First-principles data

[PBEsol on HSE06 geometries] monoclinic HfO2 (P21/c, No. 14), O–Si defect pair (O_i–Si_Hf), charge +1, spin 1/2, about C1 symmetry, nucleus: Hf with 8 O at 2.03 to 2.68 Å, 2.68 Å from the atom with the most spin (remark: the isotropic part lacks core polarization): isotropic ¹⁷⁷Hf hyperfine coupling a = -2.35 MHz, axial ¹⁷⁷Hf hyperfine coupling b (A∥ = a + 2b) = -0.29 MHz